DFT results

The etch step (*Si)3Si(NH2) + HCl(g) → (*Si)2SiCl(NH2) + *SiH (HCl breaking the Si-Si back bond) on Si(111), with one H on each top Si atom (1.15 nm² cell) was studied in r2SCAN+rVV10, where its change in the slab's outward dipole per simulation cell on going from the unreacted surface to the saddle point equals -0.44 e Å, its Hirshfeld charge on the reacting Cl atom at the transition state equals -0.22 e, its Hirshfeld charge on the reacting H atom at the transition state equals -0.03 e and its Δμ_⊥ per cell (initial surface → adsorbed products, outward positive) equals -0.12 e Å.

The etch step (*N)2(*NH)TiF + HF(g) + H2O(g) → (*N)2TiF2···*NH2 + H2O(g) (HF adding across the Ti-N back bond (to *NH), with H2O as the proton's relay; Ti in place of the reacting Si atom) on β-Si3N4(0001) (NH2: 6.0 nm⁻², NH: 6.0 nm⁻²) (1.50 nm² supercell) was studied in r2SCAN+rVV10, where its Δμ_⊥ per cell (outward positive, post-step minus pre-step surface, any gas product gone) equals -0.12 e Å.

Within r2SCAN+rVV10, the etch step (*Si)Si(OH)3 + H2O(g) → *SiH + Si(OH)4(g) (H2O breaking the last Si-Si back bond; once the site has reacted with 2 H2O) on Si0.5Ge0.5(100)-(2×1), with one H on each dimer atom (at the Si that starts bonded to O at 1.63, O at 1.64, O at 1.65 and Si at 2.36 Å, whose 2.36 Å bond breaks, 1.22 nm² cell) (remark: one random arrangement of the alloy) is found to have a change in the slab's outward dipole per simulation cell on going from the unreacted surface to the saddle point of 0.39 e Å, a Hirshfeld charge on the reacting O atom at the transition state of -0.13 e and a Hirshfeld charge on the reacting H atom at the transition state of 0.12 e.

The reaction O-SiH2(NHtBu)* + H → O-SiH(NHtBu)* + H2 (hydrogen abstraction by a radical; following O-H* + SiH2(NHtBu)2 → O-SiH2(NHtBu)* + tBuNH2; the grafted Si is bonded to one O of the surface) on α-cristobalite SiO2(101) surface with 4.9 single silanol groups/nm² (1.63 nm² surface cell) was studied in r2SCAN+rVV10, where its outward dipole of the supercell after the reaction and removal of any gaseous by-product, minus that of the pre-reaction surface equals -0.05 e Å.